Calculated properties

Calculations on gaseous MoSCl2 (name: dichlorosulfidomolybdenum) with binary-encounter-Bethe (BEB) theory on G0W0 levels//ωB97X-D3(BJ) (remark: not checked against measurements) yield a σ_ion (total, electron impact, 10 eV) of 0.0671 Å², a σ_ion (total, electron impact, 12 eV) of 0.541 Å², a σ_ion (total, electron impact, 15 eV) of 2.94 Å², a σ_ion (total, electron impact, 20 eV) of 6.86 Å², a σ_ion (total, electron impact, 30 eV) of 11.7 Å² and a σ_ion (total, electron impact, 50 eV) of 15.1 Å².